At the r2SCAN level, MgZnPdO4 (No. 74) shows a single-axis rms displacement u_rms (Mg, 0 K) of 0.048 Å, a single-axis rms displacement u_rms (Zn, 0 K) of 0.041 Å, a single-axis rms displacement u_rms (Pd, 0 K) of 0.029 Å and a single-axis rms displacement u_rms (O, 0 K) of 0.051 Å.